Calculated properties

## monoclinic ZrO2 (P21/c), interstitial N, net spin 1 μB at charge +2 and 0 μB at charge +1
DD-r²SCAN results
mass-weighted lattice relaxation ΔQ between the +2 and +1 charge states: 3.00 amu^½ Å
max. atomic displacement, +2/+1: 0.44 Å

## anatase titania, Mn_Ti, N↑ − N↓ equivalent to 3 μB at q = 0 and 4 μB at q = -1
HSE results
mass-weighted lattice relaxation ΔQ between the 0 and -1 charge states: 1.65 amu^½ Å
max. atomic displacement, 0/-1: 0.15 Å

## InGaZnO4 (P2/m), Sn on In's site next to W on In's site, with its cations ordered, on the In site with 6 O neighbours at a mean 2.19 Å and the In site with 6 O neighbours at a mean 2.19 Å, net spin 1 μB at charge +3 and 2 μB at charge +2, in a metastable form at charge +3
HSE results
remark: the pair isn't bound at some charges
mass-weighted lattice relaxation ΔQ between the +3 and +2 charge states: 2.27 amu^½ Å
max. atomic displacement, +3/+2: 0.15 Å

## theta-aluminium oxide (C2/m, No. 12), Hf_Al, on Al bonded to 6 O at 1.93 Å on average, magnetization 0 μB per cell at charge +1 and 1 μB per cell at charge 0
DD-r²SCAN results
mass-weighted lattice relaxation ΔQ between the +1 and 0 charge states: 2.78 amu^½ Å
max. atomic displacement, +1/0: 0.18 Å